PBEsol + Landauer transport run on C atom occupying an interstitial site at the asymmetric Σ23 (5 -14 3)/(-5 -13 6) interface between bcc Mo grains misoriented by 40.5°, rank 3 among 82 sites, lowest MLIP energy first, solute density 0.66 nm⁻² (remark: the same calculation in r2SCAN missed its lab check on pure metals' clean boundaries) finished: added area-specific resistance vs. the undoped boundary = 0.034 fΩ m², resistance–area product (RA) = 0.926 fΩ m², mean reflection coefficient for electrons arriving from the (5 -14 3) grain = 54.0 %, mean reflection coefficient for electrons arriving from the (-5 -13 6) grain = 53.5 %, ballistic Landauer conductance per unit area = 0.5807 ×10¹⁵ S/m²